Simulation summary

SiH2Cl2 adsorbed on a silicon-terminated TaSi2(10-12) slab precovered with 9.2 chlorine atoms per nm², 1.53 nm² cell / rev-vdW-DF2 (remark: this method missed its lab check on clean surfaces; the surface itself rearranges; the layer rearranges into a lower form than its reference; it may split as it lands; an adsorbed state may be short-lived; may include a further rebuilding of the surface; the layer is metastable; it binds differently on the clean surface) / change in adsorption energy from the clean surface (positive if weaker) 0.57 eV
AlH(CH3) adsorbate on Al/Sc-terminated Al3Sc(111) with a preadsorbed Me-amd density of 2.5 nm⁻², 2.03 nm² cell, Me-amd: N,N'-dimethylacetamidinate / rev-vdW-DF2 (remark: this method missed its lab check on clean surfaces; an adsorbed state may be short-lived; the clean surface's cell may differ in width) / change in adsorption energy from the clean surface (positive if weaker) 0.15 eV
H2O(ads) on Rh(111) with an initial EtCp coverage of 1.9 per nm², 1.57 nm² cell / optB88-vdW//rev-vdW-DF2 (remark: the same calculation in rev-vdW-DF2 missed its lab check on clean surfaces; the clean surface's cell may differ in width; it binds differently on the clean surface) / change in adsorption energy from the clean surface (positive if weaker) 0.02 eV
SiH2I2 adsorbed on Co/Si-terminated CoSi(100) precovered with 1.3 iPr-amd per nm², 1.56 nm² cell, iPr-amd: N,N'-diisopropylacetamidinate / r²SCAN+rVV10//rev-vdW-DF2 (remark: the same calculation in rev-vdW-DF2 missed its lab check on clean surfaces; an adsorbate has partly split; an adsorbed state may be short-lived; it may split as it lands; the slab's lower magnetic state isn't used; the clean surface's cell may differ in width) / change in adsorption energy from the clean surface (positive if weaker) 0.35 eV
SiH3CH3 adsorbed on a silicon-terminated Mo3Si(110) slab precovered with 11.1 carbon atoms per nm², 1.35 nm² cell / rev-vdW-DF2 (remark: this method missed its lab check on clean surfaces; the surface itself rearranges; the layer rearranges into a lower form than its reference; an adsorbed state may be short-lived; it may split as it lands; the layer has a lower arrangement that the search missed; may include a further rebuilding of the surface; it binds differently on the clean surface) / change in adsorption energy from the clean surface (positive if weaker) 1.02 eV
SiH3Cl* on Si-precovered Ni-terminated δ-Ni2Si(100) (cell axes ordered b < a < c, 13.4 Si per nm²), 1.05 nm² cell / optB88-vdW//rev-vdW-DF2 (remark: the same calculation in rev-vdW-DF2 missed its lab check on clean surfaces; it may split as it lands; it binds differently on the clean surface) / change in adsorption energy from the clean surface (positive if weaker) 1.24 eV
SiH3Cl adsorbed on the CH3-precovered Si-terminated NbSi2(10-12) surface (7.8 CH3/nm²), 1.53 nm² cell / r²SCAN+rVV10//rev-vdW-DF2 (remark: the same calculation in rev-vdW-DF2 missed its lab check on clean surfaces; the surface itself rearranges; the layer rearranges into a higher form than its reference, and a lower one may exist; an adsorbed state may be short-lived; may include a further rebuilding of the surface) / change in adsorption energy from the clean surface (positive if weaker) 0.59 eV
Ru(acac)2(CO)2 adsorbed on Ru(10-15) precovered with 5.9 Si per nm², 1.69 nm² cell, acac: acetylacetonate / RPBE//rev-vdW-DF2 (remark: the same calculation in rev-vdW-DF2 missed its lab check on clean surfaces; an adsorbed state may be short-lived; the clean surface was searched harder than the layer) / change in adsorption energy from the clean surface (positive if weaker) 1.23 eV
Cu(acac)2 adsorbed on Al-terminated θ-CuAl2(001) precovered with 16.4 H per nm², 1.83 nm² cell, acac: acetylacetonate / r²SCAN+rVV10//rev-vdW-DF2 (remark: the same calculation in rev-vdW-DF2 missed its lab check on clean surfaces; the surface itself rearranges; the layer rearranges into a higher form than its reference, and a lower one may exist; it may split as it lands; may include a further rebuilding of the surface; the clean surface was searched harder than the layer; it binds differently on the clean surface) / change in adsorption energy from the clean surface (positive if weaker) 0.43 eV
Zn(C2H5)2 adsorbed on N(CH3)2-precovered Mo(110) with 3.6 N(CH3)2 per nm², 1.12 nm² cell / optB88-vdW//rev-vdW-DF2 (remark: the same calculation in rev-vdW-DF2 missed its lab check on clean surfaces; the layer rearranges into a higher form than its reference, and a lower one may exist; an adsorbed state may be short-lived; it may split as it lands) / change in adsorption energy from the clean surface (positive if weaker) 1.13 eV
Ti(CH3)Cl3 adsorbed on Si-terminated C54-TiSi2(111) precovered with 10.3 Cl per nm², 1.36 nm² cell / RPBE//rev-vdW-DF2 (remark: the same calculation in rev-vdW-DF2 missed its lab check on clean surfaces; the surface itself rearranges; the layer rearranges into a lower form than its reference; it may split as it lands; an adsorbed state may be short-lived; the layer has a lower arrangement that the search missed; may include a further rebuilding of the surface; it binds differently on the clean surface) / change in adsorption energy from the clean surface (positive if weaker) 0.14 eV
SiH2CH3 adsorbed on Ni/Si-terminated NiSi(111) precovered with 1.9 dmap per nm², 1.54 nm² cell, dmap: 1-dimethylamino-2-propoxide / r²SCAN+rVV10//rev-vdW-DF2 (remark: the same calculation in rev-vdW-DF2 missed its lab check on clean surfaces; the layer has a lower arrangement that the search missed; the clean surface's cell may differ in width) / change in adsorption energy from the clean surface (positive if weaker) 0.10 eV
Ni(EtCp)2 adsorbed on Al/Ni-terminated NiAl(110) precovered with 21.9 Ni per nm², 1.64 nm² cell / rev-vdW-DF2 (remark: this method missed its lab check on clean surfaces; the program warned about an electronic state; it binds differently on the clean surface) / change in adsorption energy from the clean surface (positive if weaker) -1.37 eV
SiH3Cl adsorbed on Si-terminated MnP-type RhSi(011) (axes b < a < c) precovered with 15.2 F per nm², 1.58 nm² cell / RPBE//rev-vdW-DF2 (remark: the same calculation in rev-vdW-DF2 missed its lab check on clean surfaces; the surface itself rearranges; the layer rearranges into a lower form than its reference; an adsorbed state may be short-lived; the layer has a lower arrangement that the search missed; may include a further rebuilding of the surface; the layer is metastable; the clean surface was searched harder than the layer; it binds differently on the clean surface) / change in adsorption energy from the clean surface (positive if weaker) 0.04 eV
N2H4 on MeCp-covered Ir(211) (MeCp coverage 1.6 nm⁻²), 1.82 nm² cell / optB88-vdW//rev-vdW-DF2 (remark: the same calculation in rev-vdW-DF2 missed its lab check on clean surfaces; the clean surface's cell may differ in width) / change in adsorption energy from the clean surface (positive if weaker) 0.43 eV
SiCl4 adsorbed on an IrSi(011) slab (axes b < a < c), Si-terminated and precovered with 19.1 Ir per nm², 1.57 nm² cell / optB88-vdW//rev-vdW-DF2 (remark: the same calculation in rev-vdW-DF2 missed its lab check on clean surfaces; the surface itself rearranges; it binds differently on the clean surface) / change in adsorption energy from the clean surface (positive if weaker) -0.16 eV